| Crystal | Case | Method | Remark | Result |
|---|---|---|---|---|
| a-InGaZnO4 (low density, 4.75 g/cc) | O atom (bonded to 2 In and 1 Ga at 1.88 to 2.19 Å), defect-free, quenched sample 4 | r²SCAN with semicore states | such values missed their lab check; a learned potential made the glass | quadrupole coupling C_Q of ¹⁷O 4.73 MHz |
| amorphous Ga2O3 | O atom (bonded to 3 Ga; 3.53 Å from the defect) at an O vacancy (charge 0; the missing O was bonded to 3 Ga; nearest metals Ga at 1.5 Å, Ga at 1.6 Å, Ga at 2.5 Å, Ga at 3.3 Å and Ga at 3.3 Å) | r2SCAN | such values missed their lab check; a learned potential made the glass | quadrupole coupling C_Q of ¹⁷O -5.26 MHz; field-gradient asymmetry η 0.70 |
| amorphous mixed oxide of indium, gallium and zinc in the atomic proportions 3:2:1 | O atom (bonded to 3 In at 2.00 to 2.16 Å) (the lower in coupling of 2 such), defect-free, quenched sample 1 | HSE06 on r²SCAN geometries | such values missed their lab check; a learned potential made the glass | quadrupole coupling C_Q of ¹⁷O 5.50 MHz |
| amorphous In-Ga-Zn oxide (In:Ga:Zn = 1:2:1) | O atom (neighbours Ga at 1.85 Å (which has 3 O), In at 2.10 Å (5 O), In at 2.22 Å (6 O); 2.73 Å from the defect) at an O vacancy holding one H (charge +1; as H on metal; the missing O was bonded to 1 In, 1 Ga and 1 Zn; nearest metals Ga at 1.7 Å, Zn at 1.9 Å, In at 2.9 Å, Zn at 3.5 Å and Ga at 3.5 Å) | LAK on r²SCAN geometries | such values missed their lab check; a learned potential made the glass; includes a lasting rearrangement of the glass | quadrupole coupling C_Q of ¹⁷O 3.75 MHz; field-gradient asymmetry η 0.57 |
| amorphous mixed oxide of indium, gallium and zinc in the atomic proportions 4:2:3 | O atom (bonded to 1 In and 2 Ga at 1.81 to 2.10 Å), defect-free, quenched sample 6 | LAK on r²SCAN geometries | such values missed their lab check; a learned potential made the glass | quadrupole coupling C_Q of ¹⁷O 4.74 MHz |
| amorphous In-Ga-Zn oxide (In:Ga:Zn = 1:1:2) | O atom (bonded to 1 Ga and 2 Zn; 2.79 Å from the defect) at an O vacancy (charge 0; the missing O was bonded to 2 In and 2 Zn; nearest metals Zn at 1.7 Å, In at 1.7 Å, In at 2.3 Å, Zn at 3.0 Å and Ga at 3.5 Å) | LAK on r²SCAN geometries | such values missed their lab check; a learned potential made the glass; the structure isn't a minimum in HSE06 | quadrupole coupling C_Q of ¹⁷O 4.36 MHz |
| amorphous gallium zinc oxide with an atomic Ga:Zn ratio of 2:1 | O atom (bonded to 3 Ga at 1.85 to 1.91 Å), defect-free, quenched sample 1 | r2SCAN | such values missed their lab check; a learned potential made the glass | quadrupole coupling C_Q of ¹⁷O 5.13 MHz; field-gradient asymmetry η 0.20 |
| amorphous gallium zinc oxide with an atomic Ga:Zn ratio of 1:2 | O atom (bonded to 2 Ga and 2 Zn at 1.87 to 2.38 Å), defect-free, quenched sample 2 | r2SCAN | such values missed their lab check; a learned potential made the glass | quadrupole coupling C_Q of ¹⁷O 3.75 MHz; field-gradient asymmetry η 0.34 |
| amorphous gallium zinc oxide with an atomic Ga:Zn ratio of 1:5 | O atom (bonded to 4 Zn; 3.51 Å from the defect) at an O vacancy holding one H (charge +1; as H on metal; the missing O was bonded to 4 Zn; nearest metals Zn at 1.7 Å, Zn at 2.1 Å, Zn at 2.8 Å, Zn at 3.2 Å and Zn at 3.6 Å) | r2SCAN | such values missed their lab check; a learned potential made the glass; includes a lasting rearrangement of the glass | quadrupole coupling C_Q of ¹⁷O -2.85 MHz; field-gradient asymmetry η 0.47 |
| amorphous indium zinc oxide with an atomic In:Zn ratio of 1:3 | O atom (bonded to 2 In and 2 Zn; 3.18 Å from the defect) at an O vacancy holding one H (charge +1; as H on metal; the missing O was bonded to 2 In and 2 Zn; nearest metals Zn at 1.8 Å, In at 2.2 Å, In at 2.4 Å, Zn at 2.6 Å and Zn at 3.0 Å) | LAK on r²SCAN geometries | such values missed their lab check; a learned potential made the glass; the sign means little, as η is near 1 | quadrupole coupling C_Q of ¹⁷O -2.85 MHz |
| amorphous In-Ga oxide (In:Ga = 3:1) | O atom (bonded to 2 In and 1 Ga at 1.80 to 2.12 Å), defect-free, quenched sample 3 | LAK on r²SCAN geometries | such values missed their lab check; a learned potential made the glass | quadrupole coupling C_Q of ¹⁷O 4.78 MHz |
| amorphous Ga-Zn oxide (Ga:Zn = 5:1) | O atom (bonded to 3 Ga and 1 Zn; to 3 Ga without the defect; 3.72 Å from the defect) at an O vacancy (charge +2; the missing O was bonded to 3 Ga; nearest metals Ga at 2.3 Å, Ga at 2.3 Å, Ga at 2.6 Å, Ga at 2.8 Å and Ga at 3.5 Å) | HSE06 on r²SCAN geometries | such values missed their lab check; a learned potential made the glass | quadrupole coupling C_Q of ¹⁷O -3.23 MHz |
| amorphous mixed oxide of indium, gallium and zinc in the atomic proportions 2:2:1 | O atom (bonded to 1 In, 1 Ga and 1 Zn at 1.81 to 2.11 Å), defect-free, quenched sample 1 | LAK on r²SCAN geometries | such values missed their lab check; a learned potential made the glass | quadrupole coupling C_Q of ¹⁷O 5.64 MHz |
| amorphous mixed oxide of indium, gallium and zinc in the atomic proportions 3:1:2 | O atom (bonded to 2 In and 1 Zn; to 2 In and 2 Zn without the defect; 3.29 Å from the defect) at an O vacancy (charge +2; the missing O was bonded to 2 In and 1 Ga; nearest metals Ga at 2.4 Å, In at 2.6 Å, Ga at 3.2 Å, In at 3.3 Å and Zn at 3.4 Å) | r2SCAN | such values missed their lab check; a learned potential made the glass | quadrupole coupling C_Q of ¹⁷O 3.81 MHz; field-gradient asymmetry η 0.66 |
| amorphous indium zinc oxide with an atomic In:Zn ratio of 1:2 | O atom (bonded to 1 In and 3 Zn; 3.56 Å from the defect) at interstitial H (charge +1; as a hydroxyl; nearest metals Zn at 2.4 Å, Zn at 2.6 Å, Zn at 2.6 Å, In at 2.7 Å and In at 2.8 Å) | HSE06 on r²SCAN geometries | such values missed their lab check; a learned potential made the glass | quadrupole coupling C_Q of ¹⁷O 2.14 MHz |
| amorphous In-Zn oxide (In:Zn = 1:1) | O atom (bonded to 2 In and 1 Zn; to 2 In and 2 Zn without the defect; 3.86 Å from the defect) at interstitial H (charge -1; as a hydroxyl; nearest metals Zn at 2.5 Å, Zn at 2.6 Å, Zn at 2.7 Å, In at 2.8 Å and Zn at 3.0 Å) | LAK on r²SCAN geometries | such values missed their lab check; a learned potential made the glass; it may ionize in a larger cell; metals trap two of the electrons, and in HSE06 such forms are almost never as stable as charge +1; includes a lasting rearrangement of the glass | quadrupole coupling C_Q of ¹⁷O 3.59 MHz |